compound & symmetry & system & method & remark & result \\
\hline
H$_{12}$Si$_{108}$ model of a-Si:H with 10% H & - & one Ne atom, deepest energy well in a single cell, centered 2.9 Å from the closest atom of the undisturbed matrix, with a closest contact of 2.96 Å between Ne and Si & r²SCAN on r²SCAN+rVV10 geometries & not checked against measurements; a learned potential made the glass & solution energy (from the free gas, negative if bound) 0.19 eV \\
gas-phase reaction AlH2(NH2) → AlH + NH3 & - & - & PBE0-D3(BJ) & not checked against measurements & activation enthalpy at 298 K (one step) 283.2 kJ/mol; activation entropy at 298 K and 1 bar (one step) 10 J/(mol K) \\
SrCo$_{2}$Al$_{9}$ & P6/mmm & geometry optimized at the r²SCAN level & HSE06 + Boltzmann transport with a constant mean free path & the same calculation in r2SCAN missed its lab check & ordinary weak-field Hall coefficient at 295 K (negative if electron-like) (field along a) 13.0 ×10⁻¹⁰ m³/C; ordinary weak-field Hall coefficient at 295 K (negative if electron-like) (field along c) 6.30 ×10⁻¹⁰ m³/C; ordinary weak-field Hall coefficient at 295 K (negative if electron-like) (averaged over directions) 10.8 ×10⁻¹⁰ m³/C \\
dehydrated amorphous SiO$_{2}$ with strained, exposed Si sites and 1.4 free OH/nm² & - & surface O atom (bonded to H and Si; donating an H bond to O; 2.5 Å below the adsorbate-free surface's top heavy atom) beside reacted CF3COOH (split into C2F3O2 (on Si) and H (on O)), 0.69 nm⁻² coverage & r²SCAN+rVV10 & one small patch, and a learned potential made the glass; the surface is metastable, as it has a lower form; other products may be lower & bond length O-H 0.97 Å; bond length O-Si 1.61 Å; hydrogen-bond length from H to its acceptor (donated to O) 1.71 Å \\
bare Mo(110) surface & - & reaction [C3H5O]* + MoCl5 → Cl* + [C3H5O]MoCl4* at a full inhibitor layer of acetone (bound by acetone → C3H5O* + ½ H2; 4.6 per nm²), 1.54 nm² surface unit cell, gas-phase pressure of 10 Pa & transition-state theory on optB88-vdW//r²SCAN+rVV10 & not checked against measurements; each molecule is taken to wait as the bound ion; from a constrained structure, not a true saddle; the adsorbed precursor is ionized, so this holds only at about one per cell; the top may be a constrained point on the way into the layer; with estimated vibrations & Arrhenius activation energy of the reaction from the adsorbed state (400 °C) 0.36 eV; log10 of the rate constant of the reaction from the adsorbed state in s⁻¹ (400 °C) 9.3; log10 of the forward rate per site in s⁻¹, ignoring the reverse reaction (400 °C) 4.1 \\
strontium-doped HfO$_{2}$ in the polar Pca2_1 phase, Sr on 6.25% of cation sites with compensating V_O on 3.12% of O sites & - & no applied stress, one SQS realization with cell contents Hf$_{30}$Sr$_{2}$O$_{62}$ & r²SCAN+rVV10 & - & mean static permittivity (at fixed strain) 21.2; static permittivity along the long axis a (at fixed strain) 19.5; static permittivity along b (at fixed strain) 21.6; static permittivity along the polar axis c (at fixed strain) 22.5 \\
InGaZnO$_{4}$ in the amorphous phase & - & Ga atom (bonded to 4 O; 2.65 Å from the defect) at an O vacancy (charge 0; the missing O was bonded to 1 In, 1 Ga and 1 Zn; nearest metals Zn at 1.7 Å, Ga at 1.7 Å, In at 2.5 Å, Ga at 2.6 Å and In at 2.9 Å) & r2SCAN & such values missed their lab check; a learned potential made the glass; includes a lasting rearrangement of the glass & quadrupole coupling C_Q of ⁷¹Ga 19.2 MHz; field-gradient asymmetry η 0.51 \\
clean (100) facet of TiN & - & ordered monolayer of the phosphonic acid C10H6F17O3P (R-PO(OH)2 → RPO3H* + ½ H2, R = 1H,1H,2H,2H-perfluorodecyl), 2.8 molecules/nm², 1 per cell & optB88-vdW on rev-vdW-DF2 geometries & not checked against measurements; noisy by about 0.05 eV & work function of the uncoated surface 3.19 eV \\
zincblende Si$_{0.5}$Ge$_{0.5}$ & - & Ge interstitial, chemically ordered alloy, total spin moment of 1 μ_B in the +1 charge state and 0 μ_B in the 0 charge state, with the +1 state in a metastable geometry & r2SCAN & one charge is never the lowest (negative U); the same atoms are lower as another defect; one vibration describes it poorly; one charge would lose its carrier to a band; such values missed their lab check & effective phonon energy (charge +1, along the +1/0 configuration coordinate) 10 meV; Huang Rhys factor (charge 0, from the geometry of charge +1) 27; effective phonon energy (charge 0, along the +1/0 configuration coordinate) 15 meV; emission width at 0 K (electron capture at charge +1) 0.11 eV \\
loss of Cl⁺ from gas-phase TaClBr⁺ leaving neutral TaBr & - & - & ωB97M-V//ωB97X-D3(BJ) & not checked against measurements; includes a large, rough spin-orbit shift; a ground state's spin is unsure & dissociation energy at 0 K 10.29 eV \\
cyclic adsorbate cyclo[CH(CH$_{3}$)CH$_{2}$CH$_{2}$CH$_{2}$CH$_{2}$] on a Pt(111) slab & - & - & RPBE//rev-vdW-DF2 & the same calculation in rev-vdW-DF2 missed its lab check & adsorption energy (negative if bound) 0.35 eV; formation energy (against CH4(g) and H2(g)) 5.21 eV \\
amorphous phase of In-Ga-Zn-O with 3:1:1 cation stoichiometry & - & In atom (bonded to 4 O and 1 H; to 5 O without the defect; 1.79 Å from the defect) at an O vacancy holding two H (charge 0; as two H on metals; the missing O was bonded to 2 In and 2 Zn; nearest metals Zn at 1.9 Å, In at 2.2 Å, Zn at 2.5 Å, In at 2.5 Å and Zn at 3.0 Å) & r2SCAN & not checked against measurements; a learned potential made the glass; with the core hole its sign may differ & initial-state In 1s binding-energy shift (relative to its element's mean in the defect-free film) 0.44 eV; initial-state In 1s binding-energy shift (relative to the same atom without the defect) 0.47 eV \\
aqueous-phase scission of the zirconium–oxygen bond in Zr(OH)$_{3}$-OZr(OH)$_{3}$ (a molecular model for ZrO$_{2}$) by the HF$_{2}$⁻ ion & - & 3 additional explicit H₂O, etchant at 1 mol L⁻¹, path starting with binding of the new group at the metal center & PBE0-D3(BJ)/SMD//B3LYP-D4 & this method missed its lab check; the metal has fewer neighbors than in many solids, so may react far more easily than its film; the metal may hold too few waters; ωB97M-V's barriers on metals are below measured ones; forms with a further bridge, which can be much lower, were left out & Gibbs energy barrier at 25 °C (largest rise from the reactants or any minimum reached first) 45.9 kJ/mol; log10 of the Eyring rate per bond in s⁻¹ (25 °C, 1 mol/L of etchant) 4.7 \\
amorphous In-Ga oxide (In:Ga = 1:1) & - & O atom (bonded to 1 In and 2 Ga; to 2 In and 2 Ga without the defect; 3.22 Å from the defect) at an O vacancy (charge 0; the missing O was bonded to 1 In and 2 Ga; nearest metals Ga at 1.6 Å, In at 2.2 Å, Ga at 3.1 Å, Ga at 3.7 Å and In at 3.8 Å) & LAK on r²SCAN geometries & such values missed their lab check; a learned potential made the glass & quadrupole coupling C_Q of ¹⁷O 4.09 MHz \\
the reaction SiIOCH(CH2N(CH3)2)(CH3)* → SiOCH(CH2N(CH3)2)(CH3)* + I* on Ni-terminated δ-Ni2Si(100) (axes b < a < c) & - & - & harmonic transition-state theory on r²SCAN+rVV10//rev-vdW-DF2 & the same calculation in rev-vdW-DF2 missed its lab check on barriers; the saddle is mainly another motion than the bond's breaking & log10 of the forward rate constant in s⁻¹ (200 °C) 10.8; log10 of the forward rate constant in s⁻¹ (300 °C) 11.1; log10 of the forward rate constant in s⁻¹ (400 °C) 11.3; log10 of the backward rate constant in s⁻¹ (300 °C, per site at unit coverages) 5.3 \\
rhodium in place of an ruthenium atom in amorphous Ru$_{80}$P$_{20}$ & - & averaged over the different sites & PBEsol on r²SCAN geometries & not checked against measurements; a learned potential made the glass; sites were chosen for an easy hop of the host's atom & binding energy to a neighbouring Ru vacancy (positive if they attract) 0.10 eV; barrier to hop into a neighbouring Ru vacancy 0.88 eV \\
removal of CO from gaseous Co(SiCl$_{3}$)(CO) to leave Co(SiCl$_{3}$) & - & - & B2GP-PLYP-D3(BJ)//ωB97X-D3(BJ) & not checked against measurements & bond dissociation energy at 0 K 1.53 eV \\
Gd-doped wurtzite AlN with Gd on 16.7% of cation sites & - & (0001)-oriented film at 0% biaxial strain, single Al$_{40}$Gd$_{8}$N$_{48}$ special quasirandom structure & LDA & the same calculation in r2SCAN+rVV10 missed its lab check & optical permittivity perpendicular to c 5.21; optical permittivity along c 5.35 \\
nitrogen incorporated in place of oxygen in an amorphous In-Ga-O network (In-to-Ga ratio of 2 to 1) & - & O site originally coordinated by Ga (1.81 Å) and two In (2.14 and 2.28 Å) & HISS & a learned potential made the glass; not checked against measurements, and a related check on crystals missed; a single hole may be bound too weakly; one site in one model & effective correlation energy U 0.92 eV \\
gaseous GaMe2(SMe) & - & name: (methanethiolato)dimethylgallium & ωB97M-V//ωB97X-D3(BJ) & - & Ga 4p share of the extra electron's orbital in the relaxed anion 44 %; Ga 4s share of the extra electron's orbital in the relaxed anion 19 %; S 3p share of the extra electron's orbital in the relaxed anion 9 %; C 2p share of the extra electron's orbital in the relaxed anion 8 %; H 1s share of the extra electron's orbital in the relaxed anion 6 %; share of the extra electron's orbital in the relaxed anion that lies outside the free atoms' occupied shells 11 % \\
splitting of chemisorbed CH$_{3}$NCH$_{2}$ into adsorbed CH$_{3}$NCH and a hydrogen adatom on Si-terminated Mo$_{3}$Si(110) & - & - & rev-vdW-DF2 & not checked against measurements & reaction energy (each species adsorbed separately) 0.36 eV \\
the reaction cyclo[C(CH2CH3)CH2CH2CHCHCH]* → cyclo[C(CH2CH3)CH2CHCHCHCH]* + H* on Ru(10-11) & - & - & optB88-vdW//rev-vdW-DF2 & not checked against measurements & reaction energy (each species adsorbed separately) -0.61 eV \\
adsorbed N$_{2}$H$_{4}$ on Ir(111) with preadsorbed F at 13.6 atoms/nm² & - & 1.03 nm² surface supercell & optB88-vdW//rev-vdW-DF2 & the same calculation in rev-vdW-DF2 missed its lab check on clean surfaces & adsorption energy (negative if bound) -4.52 eV; change in adsorption energy from the clean surface (positive if weaker) -2.88 eV \\
single gas-phase pair of neutral Si and Kr atoms & - & lowest electronic state found, head-on collision, vs. center-of-mass energy & scalar-relativistic CCSD(T) & not checked against measurements & distance of closest approach (at 1 eV) 2.238 Å; distance of closest approach (at 3 eV) 1.945 Å; distance of closest approach (at 10 eV) 1.626 Å; distance of closest approach (at 30 eV) 1.340 Å; distance of closest approach (at 100 eV) 1.019 Å; distance of closest approach (at 300 eV) 0.737 Å \\
gaseous Rh(MeCp)2 & - & name: bis(methylcyclopentadienyl)rhodium & ωB97M-V//ωB97X-D3(BJ) & - & C 2p share of the orbital emptied by vertical ionization 53 %; Rh 4d share of the orbital emptied by vertical ionization 46 %; root-mean-square radius of the orbital emptied by vertical ionization 2.0 Å \\
argutite (GeO$_{2}$) & - & diffusion of the F$_{\mathrm{O}}$-V$_{\mathrm{O}}$ complex, path: the lowest for long-range travel along one line, charge +3 & PBEsol & the pair may not be bound; a rival form or path lies close; not checked against measurements & migration volume (positive if pressure raises the barrier) 1.6 Å³; slope of the migration barrier with tensile biaxial strain in the (001) plane 43 meV/%; slope of the migration barrier with tensile strain under uniaxial stress along [100] (minimum over orientations) -10 meV/%; slope of the migration barrier with tensile strain under uniaxial stress along [100] (maximum over orientations) 31 meV/% \\
F monomer on Co(0001) & - & - & r²SCAN+rVV10 & this method missed its lab check on barriers & hopping diffusion barrier in the easiest direction 0.290 eV \\
Cl-covered Si(001)-2×1, strained by −1.5% in its plane & - & reaction SiH4(g) + Cl* → H* + SiH3Cl(g) (exchange with a surface group; the two bonds swap partners) at a surface Si atom, 2.29 nm² cell & rev-vdW-DF2//r²SCAN+rVV10 & not checked against measurements; includes a rearrangement after desorption & overall barrier (largest rise from any state to a later one, desorption included) 1.55 eV \\
C$_{2}$H$_{2}$ adsorbed on the hydroxylated α-Al$_{2}$O$_{3}$ (0001) surface (15.3 bridging OH nm⁻²) & - & not dissociated, surface concentration 0.73E14 cm-2 & r²SCAN+rVV10 & some Bader basins are ill defined & net Bader charge on the adsorbate 0.00 e \\
ordered Hf$_{0.5}$Zr$_{0.5}$O$_{2}$ & Cmmm & substitutional Si on the Zr site, under the most favourable growth conditions for the dopant, Δμ_Si = -7.11 eV and Δμ_Zr = -9.04 eV relative to the elemental phases & r²SCAN with HSE06 band edges & the host itself is unstable; the chemical potentials are unsure; not checked against measurements & formation energy with Fermi level at valence band top (charge +2) 1.21 eV; formation energy with Fermi level at valence band top (charge 0) 2.30 eV; formation energy with Fermi level in mid gap 2.30 eV \\
NH$_{2}$/NH-terminated amorphous Si$_{3}$N$_{4}$ (4.3 NH$_{2}$/nm², 4.3 NH/nm²) & - & reaction [C2F3O2]* + HfCp(NMe2)3 → NMe2* + [C2F3O2]Hf(C5H5)(NMe2)2 (HfCp(NMe2)3 = (cyclopentadienyl)tris(dimethylamido)hafnium) at a full inhibitor layer of CF3COOH (bound by CF3COOH + NH2* → C2O2F3* + NH3; 3.4 per nm²), less one molecule per cell,, 1.16 nm² surface unit cell, gas-phase pressure of 10 Pa & transition-state theory on r²SCAN+rVV10 & not checked against measurements; a higher saddle may lie on the way; an unconfirmed saddle; its edge-sharing tetrahedra may be unusually reactive; one patch of a glass that a learned potential made; the slab has a lower form; with estimated vibrations & log10 of the prefactor of the reaction from the adsorbed state in s⁻¹ (250 °C) 8.8; log10 of the rate constant of the reaction from the adsorbed state in s⁻¹ (250 °C) -23.1 \\
CaSi & Cmcm & 0.2 at.% Si-rich & r²SCAN + dilute-defect thermodynamics & this method missed its lab check on diffusion in compounds; uses lower magnetic states in which it wasn't relaxed & effective activation energy at 300 °C of diffusion by the Ca vacancy, formation plus migration (along b) 1.52 eV \\